Q: What does DFT-r2SCAN give for TaSc4PN4 (#71)?
A: The ΔEf is -1.8 eV per atom.

Q: What does HISS give for a (0 1 0) slab of barium copper hafnium sulfide (Ba2Cu2HfS5) (#12) (7.8 Å thick film) (remark: doubtful: it includes the strain energy of another functional's geometry)?
A: The surface energy γ is 0.5 J/m2.

Task: estimate the MS1 result for neutral Mn_Sb (4-fold site) in ytterbium manganese antimonide (YbMnSb2) (#129) (32-atom supercell, referenced to the pure elements) (remark: doubtful: it includes the strain energy of another functional's geometry).
Answer: E_form 2.1 eV

Task: estimate the HISS result for a (0 1 0) slab of zirconium nitride (Zr3N2) (#71) (9.0 Å thick film) (remark: doubtful: it includes the strain energy of another functional's geometry).
Answer: surface energy γ 1.7 J/m2